Relaxed structures from a DFT study of Tl on Si's site at the Frank partial of interstitial type in Si (Fd-3m)

They can include metastable forms and reference structures, such as a clean host or a free molecule. Learned potentials proposed many of the starting structures, and made any amorphous part.

The defect in the dipole's cell (Si623Tl, net moment 1 μB), relaxed in r2SCAN:
624
Lattice="20.0514 -20.3168 -0.0005 20.2121 20.3168 -0.0013 0 0 15.3992" pbc="T T T"
Si 25.357 -12.396 0.018
Si 18.645 -9.763 0.017
Si 14.123 -9.152 0.005
Si 20.892 -9.019 0.036
Si 14.138 -6.764 0.042
Si 25.561 6.808 0.038
Si 18.799 9.02 0.036
Si 25.577 9.197 0.001
Si 21.046 9.774 0.015
Si 14.336 12.395 0.02
Si 25.372 -10.054 0.053
Si 27.657 -9.528 0.096
Si 27.653 -7.147 0.109
Si 20.915 -6.671 0.073
Si 29.919 -6.574 0.123
Si 23.192 -5.993 0.09
Si 16.373 -5.895 0.064
Si 23.236 -3.624 0.124
Si 16.387 -3.516 0.113
Si 25.52 -2.934 0.14
Si 11.801 -2.81 0.118
Si 18.666 -2.737 0.121
Si 21.042 2.751 0.118
Si 27.929 3.091 0.085
Si 23.319 3.538 0.105
Si 16.454 3.602 0.133
Si 23.331 5.92 0.059
Si 16.497 5.978 0.095
Si 9.778 6.557 0.128
Si 18.776 6.669 0.073
Si 12.043 7.136 0.114
Si 12.04 9.516 0.098
Si 14.323 10.052 0.056
Si 29.942 -4.18 0.173
Si 25.451 -0.546 0.183
Si 18.716 -0.365 0.183
Si 20.993 0.378 0.177
Si 14.168 2.892 0.162
Si 9.758 4.161 0.174
Si 14.176 0.472 0.275
Si 11.915 -0.295 0.423
Tl 27.869 0.477 0.556
Si 8.297 -1.335 1.473
Si 31.379 1.356 1.521
Si 6.009 -1.133 1.599
Si 33.666 1.148 1.628
Si 35.836 -1.95 1.745
Si 33.725 -1.116 1.679
Si 5.95 1.128 1.656
Si 3.84 1.957 1.742
Si 37.803 1.98 1.742
Si 22.082 18.353 1.735
Si 19.739 -19.146 1.756
Si 17.558 -15.995 1.843
Si 6.384 -4.76 1.841
Si 8.503 -3.63 1.84
Si 31.189 3.665 1.843
Si 33.308 4.789 1.849
Si 22.127 16.012 1.837
Si 19.934 19.16 1.755
Si 24.117 -16.061 1.871
Si 19.753 -15.204 1.858
Si 26.442 -13.254 1.942
Si 13.082 -13.2 1.874
Si 19.753 -12.873 1.899
Si 15.265 -12.228 1.892
Si 21.987 -12.147 1.919
Si 15.274 -9.87 1.927
Si 10.811 -9.561 1.895
Si 17.503 -9.017 1.946
Si 10.856 -7.185 1.89
Si 33.332 -4.74 1.908
Si 35.625 -4.25 1.874
Si 6.361 4.738 1.897
Si 28.84 7.241 1.896
Si 22.195 9.036 1.943
Si 28.886 9.614 1.897
Si 24.42 9.901 1.924
Si 17.705 12.153 1.919
Si 24.428 12.257 1.887
Si 19.938 12.886 1.897
Si 26.612 13.232 1.867
Si 13.253 13.251 1.946
Si 19.934 15.217 1.856
Si 28.741 -10.446 2.026
Si 22.01 -9.812 1.958
Si 24.286 -9.187 1.981
Si 31.003 -7.506 2.036
Si 24.309 -6.824 2.014
Si 17.521 -6.655 1.986
Si 26.591 -6.206 2.038
Si 12.979 -6.027 1.97
Si 19.784 -5.882 2.002
Si 12.969 -3.591 2.033
Si 19.82 -3.517 2.04
Si 15.231 -2.736 2.045
Si 24.494 2.755 2.023
Si 19.889 3.53 2.039
Si 26.733 3.686 2.036
Si 19.919 5.894 2
Si 26.707 6.102 1.988
Si 13.11 6.203 2.042
Si 22.18 6.674 1.981
Si 15.39 6.824 2.017
Si 8.694 7.492 2.037
Si 15.411 9.187 1.982
Si 17.685 9.818 1.958
Si 10.957 10.434 2.026
Si 26.631 -3.798 2.071
Si 22.111 -2.789 2.053
Si 22.146 -0.409 2.104
Si 24.429 0.345 2.126
Si 17.575 0.421 2.115
Si 17.6 2.798 2.06
Si 10.793 3.154 2.133
Si 13.072 3.796 2.078
Si 28.924 -3.202 2.164
Si 15.308 -0.341 2.171
Si 10.876 0.717 2.424
Si 28.932 -0.816 2.586
Si 8.823 -0.066 3.336
Si 30.927 0.072 3.41
Si 5.03 -1.922 3.546
Si 32.581 -1.593 3.627
Si 7.148 1.597 3.576
Si 34.65 1.94 3.572
Si 20.752 -18.343 3.686
Si 2.875 -1.155 3.651
Si 36.833 -1.144 3.672
Si 2.839 1.157 3.666
Si 36.804 1.17 3.659
Si 18.921 18.356 3.685
Si 20.829 -16.001 3.779
Si 23.046 -15.264 3.798
Si 16.466 -15.227 3.774
Si 23.078 -12.951 3.841
Si 16.431 -12.905 3.813
Si 18.644 -12.099 3.828
Si 11.956 -10.226 3.82
Si 9.707 -6.532 3.804
Si 5.179 -4.21 3.757
Si 9.727 -4.143 3.788
Si 32.253 -3.879 3.83
Si 7.444 3.881 3.819
Si 29.968 4.178 3.791
Si 34.51 4.232 3.764
Si 29.989 6.569 3.806
Si 32.124 7.727 3.801
Si 27.737 10.267 3.821
Si 21.05 12.115 3.826
Si 27.782 12.628 3.798
Si 23.26 12.928 3.809
Si 16.615 12.956 3.842
Si 23.223 15.248 3.768
Si 16.644 15.27 3.802
Si 18.858 16.013 3.778
Si 25.357 -12.396 3.868
Si 25.373 -10.053 3.904
Si 18.65 -9.758 3.867
Si 27.658 -9.525 3.946
Si 14.117 -9.161 3.855
Si 20.899 -9.01 3.886
Si 14.135 -6.77 3.892
Si 20.925 -6.659 3.923
Si 23.204 -5.972 3.941
Si 16.371 -5.898 3.914
Si 23.328 3.529 3.946
Si 23.331 5.915 3.909
Si 16.497 5.978 3.944
Si 18.776 6.669 3.922
Si 25.552 6.824 3.903
Si 18.799 9.02 3.886
Si 25.572 9.208 3.86
Si 12.04 9.517 3.948
Si 21.046 9.774 3.865
Si 14.323 10.051 3.906
Si 14.338 12.394 3.872
Si 27.658 -7.144 3.961
Si 29.93 -6.587 3.987
Si 29.948 -4.202 4.042
Si 23.251 -3.596 3.977
Si 16.386 -3.518 3.962
Si 25.538 -2.888 4.002
Si 11.8 -2.81 3.968
Si 18.665 -2.738 3.969
Si 18.718 -0.366 4.029
Si 20.996 0.377 4.022
Si 21.047 2.75 3.965
Si 27.904 2.836 3.955
Si 14.168 2.891 4.011
Si 16.455 3.602 3.982
Si 9.758 4.161 4.023
Si 9.778 6.557 3.977
Si 12.043 7.136 3.964
Si 25.544 -0.466 4.097
Si 14.176 0.471 4.123
Si 11.915 -0.295 4.272
Si 27.808 0.294 4.308
Si 8.295 -1.335 5.323
Si 6.006 -1.133 5.449
Si 31.419 1.359 5.37
Si 5.947 1.128 5.507
Si 33.7 1.148 5.489
Si 19.742 -19.145 5.609
Si 35.864 -1.951 5.613
Si 33.763 -1.113 5.555
Si 3.836 1.956 5.594
Si 37.808 1.98 5.596
Si 22.08 18.355 5.585
Si 19.931 19.161 5.608
Si 24.116 -16.062 5.72
Si 17.559 -15.995 5.693
Si 19.754 -15.204 5.709
Si 13.082 -13.204 5.723
Si 19.754 -12.872 5.749
Si 15.265 -12.229 5.741
Si 10.809 -9.568 5.743
Si 10.856 -7.19 5.738
Si 6.383 -4.758 5.692
Si 35.628 -4.25 5.726
Si 8.502 -3.629 5.69
Si 31.192 3.658 5.693
Si 6.361 4.737 5.747
Si 33.309 4.787 5.698
Si 28.838 7.222 5.739
Si 28.886 9.601 5.741
Si 24.426 12.261 5.741
Si 19.938 12.886 5.747
Si 26.61 13.234 5.718
Si 19.935 15.217 5.707
Si 22.127 16.014 5.686
Si 26.442 -13.255 5.792
Si 21.989 -12.145 5.768
Si 15.274 -9.872 5.776
Si 22.011 -9.81 5.808
Si 24.287 -9.184 5.83
Si 17.503 -9.017 5.795
Si 17.521 -6.656 5.835
Si 12.978 -6.029 5.82
Si 33.335 -4.739 5.754
Si 26.718 6.057 5.816
Si 22.178 6.67 5.83
Si 22.194 9.034 5.793
Si 15.411 9.186 5.832
Si 17.685 9.818 5.808
Si 24.416 9.907 5.78
Si 17.705 12.153 5.769
Si 13.256 13.252 5.797
Si 28.742 -10.446 5.875
Si 31.008 -7.514 5.893
Si 24.31 -6.821 5.863
Si 26.591 -6.204 5.887
Si 19.783 -5.882 5.851
Si 26.629 -3.795 5.92
Si 12.969 -3.593 5.882
Si 19.817 -3.518 5.89
Si 22.105 -2.788 5.904
Si 15.23 -2.737 5.894
Si 17.601 2.797 5.908
Si 24.475 2.75 5.884
Si 19.89 3.529 5.887
Si 26.733 3.615 5.872
Si 13.072 3.795 5.926
Si 19.917 5.893 5.85
Si 13.11 6.2 5.891
Si 15.39 6.823 5.866
Si 8.694 7.492 5.887
Si 10.959 10.428 5.88
Si 28.907 -3.152 5.982
Si 22.133 -0.41 5.954
Si 15.307 -0.342 6.019
Si 17.575 0.42 5.962
Si 24.401 0.352 5.993
Si 10.793 3.154 5.982
Si 28.817 -0.706 6.304
Si 10.876 0.717 6.272
Si 8.824 -0.066 7.184
Si 30.864 0.08 7.216
Si 5.027 -1.92 7.397
Si 7.15 1.597 7.425
Si 34.662 1.943 7.434
Si 20.747 -18.343 7.543
Si 32.535 -1.587 7.457
Si 2.87 -1.155 7.504
Si 36.849 -1.142 7.538
Si 2.835 1.157 7.52
Si 36.812 1.171 7.517
Si 18.932 18.355 7.545
Si 20.829 -16.001 7.629
Si 23.046 -15.264 7.648
Si 16.466 -15.226 7.624
Si 5.178 -4.208 7.607
Si 9.727 -4.145 7.637
Si 29.966 4.172 7.639
Si 34.511 4.234 7.615
Si 32.122 7.724 7.649
Si 27.783 12.622 7.645
Si 23.221 15.254 7.618
Si 18.86 16.012 7.629
Si 23.078 -12.951 7.69
Si 16.432 -12.905 7.662
Si 25.357 -12.395 7.717
Si 18.644 -12.098 7.678
Si 11.955 -10.228 7.668
Si 18.65 -9.758 7.717
Si 14.116 -9.163 7.704
Si 20.898 -9.011 7.735
Si 14.135 -6.771 7.741
Si 9.707 -6.535 7.652
Si 32.25 -3.877 7.673
Si 7.444 3.88 7.668
Si 29.986 6.564 7.654
Si 25.562 6.795 7.738
Si 18.797 9.02 7.735
Si 25.578 9.189 7.701
Si 21.044 9.773 7.714
Si 27.738 10.258 7.666
Si 21.048 12.115 7.676
Si 14.34 12.393 7.721
Si 23.256 12.935 7.658
Si 16.617 12.955 7.693
Si 16.646 15.269 7.653
Si 25.373 -10.053 7.752
Si 27.659 -9.526 7.795
Si 27.656 -7.144 7.808
Si 20.924 -6.66 7.772
Si 29.92 -6.567 7.824
Si 23.203 -5.972 7.79
Si 16.37 -5.899 7.763
Si 23.246 -3.596 7.827
Si 16.384 -3.519 7.812
Si 11.8 -2.811 7.817
Si 18.663 -2.739 7.819
Si 21.04 2.75 7.816
Si 27.894 2.833 7.813
Si 23.318 3.532 7.803
Si 16.455 3.602 7.831
Si 23.329 5.914 7.759
Si 16.496 5.977 7.793
Si 9.778 6.555 7.826
Si 18.774 6.669 7.772
Si 12.044 7.13 7.814
Si 12.043 9.507 7.796
Si 14.324 10.05 7.756
Si 29.938 -4.167 7.868
Si 25.531 -2.887 7.851
Si 18.713 -0.367 7.879
Si 20.988 0.377 7.872
Si 14.168 2.891 7.861
Si 9.758 4.16 7.872
Si 25.517 -0.463 7.954
Si 14.175 0.471 7.971
Si 11.914 -0.296 8.121
Si 27.771 0.31 8.131
Si 8.297 -1.335 9.171
Si 31.381 1.353 9.199
Si 6.01 -1.133 9.298
Si 33.667 1.148 9.328
Si 33.724 -1.114 9.391
Si 5.95 1.128 9.356
Si 3.84 1.956 9.443
Si 22.081 18.354 9.443
Si 19.735 -19.146 9.468
Si 17.559 -15.995 9.544
Si 6.384 -4.759 9.54
Si 8.503 -3.63 9.539
Si 35.834 -1.947 9.457
Si 37.798 1.979 9.459
Si 31.188 3.655 9.541
Si 33.306 4.787 9.547
Si 22.127 16.014 9.539
Si 19.932 19.161 9.469
Si 24.116 -16.062 9.57
Si 19.754 -15.204 9.558
Si 26.442 -13.256 9.641
Si 13.08 -13.204 9.571
Si 19.753 -12.873 9.599
Si 15.264 -12.23 9.59
Si 21.988 -12.146 9.618
Si 15.273 -9.872 9.625
Si 10.808 -9.568 9.591
Si 17.502 -9.018 9.645
Si 10.855 -7.19 9.586
Si 33.332 -4.738 9.599
Si 35.625 -4.249 9.573
Si 6.361 4.737 9.596
Si 28.838 7.221 9.587
Si 22.193 9.035 9.641
Si 28.885 9.601 9.589
Si 24.416 9.907 9.615
Si 17.705 12.153 9.621
Si 24.426 12.261 9.582
Si 19.938 12.885 9.598
Si 26.611 13.234 9.563
Si 13.254 13.252 9.643
Si 19.935 15.217 9.558
Si 28.741 -10.45 9.722
Si 22.01 -9.811 9.657
Si 24.285 -9.187 9.679
Si 31.006 -7.518 9.723
Si 24.308 -6.823 9.712
Si 17.519 -6.657 9.684
Si 26.589 -6.209 9.735
Si 12.978 -6.03 9.669
Si 19.782 -5.883 9.7
Si 12.968 -3.593 9.732
Si 19.814 -3.52 9.74
Si 15.229 -2.737 9.744
Si 24.469 2.751 9.738
Si 19.886 3.53 9.738
Si 26.727 3.615 9.728
Si 19.916 5.894 9.699
Si 26.716 6.058 9.668
Si 13.111 6.2 9.743
Si 22.176 6.672 9.679
Si 15.39 6.822 9.716
Si 8.694 7.489 9.736
Si 15.412 9.185 9.682
Si 17.685 9.817 9.659
Si 10.959 10.425 9.72
Si 26.624 -3.801 9.765
Si 28.902 -3.16 9.825
Si 22.101 -2.79 9.754
Si 22.119 -0.412 9.806
Si 17.567 0.421 9.81
Si 24.383 0.352 9.848
Si 17.598 2.797 9.759
Si 10.793 3.153 9.832
Si 13.073 3.795 9.777
Si 15.303 -0.342 9.868
Si 28.808 -0.711 10.109
Si 10.877 0.717 10.122
Si 8.825 -0.067 11.034
Si 30.837 0.085 11.062
Si 5.035 -1.923 11.246
Si 32.509 -1.586 11.306
Si 7.152 1.597 11.275
Si 34.614 1.936 11.29
Si 20.756 -18.343 11.39
Si 2.881 -1.155 11.354
Si 36.818 -1.144 11.388
Si 2.842 1.156 11.369
Si 36.776 1.17 11.371
Si 18.91 18.356 11.395
Si 20.829 -16.001 11.479
Si 23.046 -15.265 11.498
Si 16.465 -15.229 11.472
Si 23.076 -12.952 11.54
Si 16.429 -12.906 11.511
Si 18.642 -12.101 11.527
Si 11.955 -10.225 11.518
Si 9.707 -6.532 11.501
Si 5.18 -4.211 11.457
Si 9.727 -4.144 11.486
Si 32.248 -3.882 11.518
Si 7.445 3.881 11.518
Si 29.968 4.179 11.487
Si 34.508 4.232 11.463
Si 29.989 6.571 11.502
Si 32.124 7.728 11.497
Si 25.572 9.208 11.54
Si 27.737 10.265 11.511
Si 21.05 12.114 11.526
Si 27.783 12.627 11.492
Si 23.261 12.927 11.507
Si 16.614 12.957 11.543
Si 23.224 15.247 11.468
Si 16.642 15.272 11.502
Si 18.856 16.013 11.479
Si 25.356 -12.399 11.566
Si 25.37 -10.058 11.601
Si 18.648 -9.76 11.566
Si 27.655 -9.534 11.643
Si 14.117 -9.162 11.553
Si 20.897 -9.013 11.585
Si 14.134 -6.77 11.59
Si 20.921 -6.663 11.622
Si 23.2 -5.978 11.64
Si 16.369 -5.899 11.613
Si 23.327 5.919 11.607
Si 16.497 5.977 11.644
Si 18.775 6.668 11.623
Si 25.55 6.824 11.572
Si 18.799 9.019 11.586
Si 12.04 9.516 11.646
Si 21.046 9.773 11.564
Si 14.323 10.05 11.605
Si 14.337 12.394 11.569
Si 27.653 -7.156 11.653
Si 29.923 -6.601 11.657
Si 29.944 -4.221 11.686
Si 23.242 -3.602 11.676
Si 16.383 -3.519 11.662
Si 25.529 -2.898 11.698
Si 11.801 -2.81 11.667
Si 18.661 -2.74 11.669
Si 18.701 -0.367 11.726
Si 20.97 0.378 11.717
Si 21.038 2.751 11.667
Si 27.893 2.843 11.67
Si 14.168 2.891 11.712
Si 23.317 3.535 11.658
Si 16.454 3.602 11.682
Si 9.758 4.161 11.723
Si 9.778 6.556 11.677
Si 12.043 7.135 11.664
Si 25.499 -0.475 11.797
Si 14.177 0.471 11.823
Si 27.751 0.301 11.941
Si 11.916 -0.295 11.972
Si 8.3 -1.336 13.022
Si 6.012 -1.133 13.149
Si 31.316 1.355 13.064
Si 33.686 -1.114 13.249
Si 5.952 1.127 13.206
Si 33.618 1.148 13.196
Si 19.738 -19.146 13.308
Si 35.807 -1.942 13.313
Si 3.842 1.957 13.293
Si 37.801 1.979 13.295
Si 22.083 18.352 13.285
Si 19.936 19.16 13.307
Si 24.117 -16.061 13.42
Si 17.557 -15.996 13.393
Si 19.752 -15.205 13.408
Si 13.082 -13.198 13.42
Si 19.751 -12.874 13.448
Si 15.265 -12.228 13.439
Si 10.81 -9.562 13.44
Si 10.856 -7.186 13.436
Si 6.385 -4.761 13.391
Si 33.329 -4.741 13.446
Si 35.62 -4.247 13.423
Si 8.504 -3.63 13.389
Si 31.189 3.674 13.394
Si 6.362 4.738 13.447
Si 33.31 4.792 13.393
Si 28.84 7.238 13.433
Si 28.885 9.612 13.436
Si 24.429 12.256 13.436
Si 19.938 12.885 13.447
Si 26.613 13.231 13.415
Si 19.934 15.216 13.406
Si 22.127 16.011 13.387
Si 26.442 -13.255 13.491
Si 21.986 -12.148 13.468
Si 15.273 -9.87 13.475
Si 22.007 -9.814 13.507
Si 24.284 -9.192 13.528
Si 17.502 -9.018 13.494
Si 17.519 -6.657 13.534
Si 12.979 -6.027 13.519
Si 26.704 6.1 13.492
Si 22.179 6.674 13.531
Si 22.195 9.036 13.492
Si 15.411 9.187 13.532
Si 17.685 9.817 13.508
Si 24.42 9.901 13.471
Si 17.705 12.153 13.469
Si 13.25 13.25 13.493
Si 28.74 -10.448 13.574
Si 31.001 -7.508 13.582
Si 24.304 -6.83 13.561
Si 26.588 -6.222 13.58
Si 19.781 -5.885 13.55
Si 26.626 -3.819 13.607
Si 12.969 -3.592 13.582
Si 19.814 -3.521 13.589
Si 28.928 -3.234 13.633
Si 22.101 -2.793 13.604
Si 15.23 -2.736 13.595
Si 22.104 -0.413 13.643
Si 17.599 2.798 13.61
Si 24.476 2.756 13.59
Si 19.887 3.53 13.59
Si 26.717 3.686 13.552
Si 13.073 3.796 13.627
Si 19.918 5.894 13.551
Si 13.11 6.202 13.592
Si 15.39 6.824 13.566
Si 8.694 7.491 13.587
Si 10.956 10.432 13.575
Si 28.906 -0.844 13.744
Si 15.307 -0.341 13.721
Si 24.36 0.349 13.682
Si 17.573 0.421 13.665
Si 10.793 3.154 13.682
Si 10.878 0.718 13.973
Si 8.826 -0.067 14.885
Si 30.786 0.071 14.937
Si 5.032 -1.922 15.095
Si 7.152 1.597 15.126
Si 34.635 1.941 15.121
Si 20.753 -18.342 15.235
Si 32.485 -1.599 15.172
Si 2.877 -1.156 15.2
Si 36.835 -1.143 15.223
Si 2.84 1.156 15.216
Si 36.792 1.17 15.207
Si 18.922 18.355 15.234
Si 20.829 -16.001 15.328
Si 23.046 -15.264 15.348
Si 16.463 -15.229 15.323
Si 5.18 -4.211 15.306
Si 9.727 -4.144 15.337
Si 34.506 4.233 15.313
Si 30.006 4.275 15.338
Si 32.141 7.756 15.349
Si 27.784 12.624 15.345
Si 23.223 15.248 15.317
Si 16.641 15.271 15.35
Si 18.856 16.012 15.327
Si 23.077 -12.951 15.39
Si 16.428 -12.907 15.362
Si 18.64 -12.103 15.377
Si 11.963 -10.206 15.369
Si 9.708 -6.534 15.353
Si 32.251 -3.895 15.375
Si 7.445 3.881 15.368
Si 30.009 6.632 15.356
Si 27.74 10.261 15.366
Si 21.05 12.114 15.375
Si 23.261 12.928 15.357
Si 16.614 12.957 15.391
